Calculated properties

[DFT-r2SCAN] GaN (space group P63mc) doped with 2.7×10²¹ cm⁻³ Mg (6.25% of the Ga sublattice), ordered doping, neutral 3m-symmetry centers, lattice parameters constrained to those of the undoped r2SCAN crystal (remark: not checked against measurements): mean NN distance d_NN of Mg = 2.018 Å, distance from Mg to its closest neighboring atom = 2.017 Å, d_max(Mg–NN) = 2.022 Å, deviation of the magnesium position from the ideal site = 0.02 Å, average first-shell distance around the replaced atom in the undoped lattice = 1.948 Å